DFT results

Crystal & Space group & Case & Functional & Result \\
\hline
C15 Cr$_{2}$Hf & - & - & DFT (PBE) & minimum optical phonon frequency ω$_{min}$ at the Γ point (imaginary modes negative) 159.8 cm⁻¹ \\
trigonal ordered BeZn$_{0.5}$Cd$_{1.5}$S$_{0.5}$Se$_{2.5}$ & P3m1 & - & PET-OMAD-S (machine-learned potential) & minimum optical phonon frequency ω$_{min}$ at the Γ point (imaginary modes negative) 24.47 cm⁻¹ \\
trigonal AlGa$_{2}$P$_{3}$ & P3m1 & - & MACE-MPA-0+D3(BJ) (machine-learned potential) & minimum optical phonon frequency ω$_{min}$ at the Γ point (imaginary modes negative) 48.01 cm⁻¹ \\
Cs2AuInBr6 & I4/mmm & - & DFT (PBE) & minimum optical phonon frequency ω$_{min}$ at the Γ point (imaginary modes negative) -30.14 cm⁻¹; average ε$_{∞}$ 4.522; zero-frequency electronic refractive index (directional average) 2.127 \\
tetragonal TiLi$_{2}$F$_{6}$ & P4$_{2}$/mnm & -1.5% biaxial strain in the (001) plane & DFT (PBEsol) & minimum optical phonon frequency ω$_{min}$ at the Γ point (imaginary modes negative) 64.10 cm⁻¹ \\
trigonal TaSi$_{3}$C$_{4}$ & P3m1 & - & PET-OMAD-S (machine-learned potential) & minimum optical phonon frequency ω$_{min}$ at the Γ point (imaginary modes negative) 54.74 cm⁻¹ \\
orthorhombic WPdS$_{4}$ & Imma & - & PET-OMat-S (machine-learned potential) & minimum optical phonon frequency ω$_{min}$ at the Γ point (imaginary modes negative) -109.1 cm⁻¹ \\
sulvanite Cu3NbS4 & P-43m & +1% uniaxial strain along [001] & DFT-LDA & minimum optical phonon frequency ω$_{min}$ at the Γ point (imaginary modes negative) 88.98 cm⁻¹ \\